Simulation summary

When Co3TbB2 in P6/mmm, no. 191 is calculated with r²SCAN (remark: 4f moments left out), the magnetic moment per atom is 0.00 μ_B/atom. As measured, it has a saturation moment per atom of 1.03 μB.

When La(CO3)(OH) in Imm2, no. 44 is calculated with r²SCAN+rVV10, the magnetic moment per atom is 0.00 μ_B/atom.

We ran r²SCAN on KSCN in Pbcm and found that its magnetic moment per atom is 0.00 μ_B/atom.

We ran HSEsol on Ba3Si2O4Te3 in R3m, no. 160 and found that its magnetic moment per atom is 0.00 μ_B/atom.

We ran r²SCAN+rVV10 on UO2(OH)2·H2O in Ama2, no. 40 and found that its magnetic moment per atom is 0.00 μ_B/atom.

When Mn2BaH2 in C2/m, no. 12 is calculated with r²SCAN, the magnetic moment per atom is 0.00 μ_B/atom.

When AuAgBa2As2 in P-3m1, no. 164 is calculated with HSE, the magnetic moment per atom is 0.00 μ_B/atom.

When vacancy-ordered double perovskite PdCs2I6 is calculated with r²SCAN+rVV10, the magnetic moment per atom is 0.00 μ_B/atom.

We ran GGA-PBE on PdK2Cl6 in Fm-3m, no. 225 and found that its magnetic moment per atom is 0.00 μ_B/atom.

We ran GGA-PBE on HgIrSc2 in Fm-3m, no. 225 and found that its magnetic moment per atom is 0.00 μ_B/atom.

We ran r²SCAN on Fe13Pr6Sb in I4/mcm, no. 140 (remark: 4f moments left out) and found that its magnetic moment per atom is 0.00 μ_B/atom.

When BaTeS2 in P-42_1m, no. 113 is calculated with GGA-PBE, the magnetic moment per atom is 0.00 μ_B/atom.

We ran r²SCAN+rVV10 on Ba2SbCl in R-3m, no. 166 and found that its magnetic moment per atom is 0.00 μ_B/atom.

We ran r²SCAN+rVV10 on LuTeF in Cmcm, no. 63 and found that its magnetic moment per atom is 0.00 μ_B/atom.

When Sc3CoC4H in Immm is calculated with GGA-PBE, the magnetic moment per atom is 0.00 μ_B/atom.

We ran GGA-PBE on Al4Ni3 in P4/mmm, no. 123 and found that its magnetic moment per atom is 0.00 μ_B/atom.